crystal & case & method & remark & result \\
\hline
Ru(0001) with adsorbed CH$_3$C(C)CHCCH$_3$ & - & r2SCAN+rVV10//rev-vdW-DF2 & the same calculation in rev-vdW-DF2 missed its lab check & formation energy relative to CH$_4$(g) and H$_2$(g) 4.49 eV \\
bare tungsten(110) & reaction Hhfac → C5HF6O2* + H* (by C-H scission; Hhfac = hexafluoroacetylacetone (enol)), 1.13 nm² cell, gas at 10 Pa & transition-state theory on r2SCAN+rVV10 & this method missed its lab check on sticking probabilities; assumes that the H is carried off; with estimated vibrations & log10(r$_{net}$ / s⁻¹) per site at 150 °C, competing reactions neglected 0.9; log10(r$_{net}$ / s⁻¹) per site at 250 °C, competing reactions neglected 3.3; log10(r$_{net}$ / s⁻¹) per site at 350 °C, competing reactions neglected 4.1; log10(r$_{net}$ / s⁻¹) per site at 450 °C, competing reactions neglected 4.1 \\